Calculations on a surface Zr atom (bonded to 6 O, and to O of the adsorbate; 1.8 Å below the adsorbate-free surface's top heavy atom) beside intact adsorbed MoO2Cl2 on hydroxylated (-111) surface of monoclinic ZrO2 with 4.5 bridging OH groups per nm² (coverage = 0.75/nm2) with r2SCAN+rVV10 (remark: a bond of the surface opens) yield a shortest bond length Zr-O of 2.02 Å, a longest bond length Zr-O of 2.26 Å and a bond length Zr-O (to the adsorbate) of 2.24 Å.